DFT results

L12 Pd$_{3}$Sn (+1.5% (111) biaxial strain, out-of-plane dimension fixed) was studied in PET-OMAD-S (machine-learned potential), where its minimum optical phonon frequency ω$_{min}$ at the Γ point (imaginary modes negative) equals 97.92 1/cm.
HfMnAuRh (#216) was studied in DFT-HSE06, where its minimum optical phonon frequency ω$_{min}$ at the Γ point (imaginary modes negative) equals 83.76 1/cm.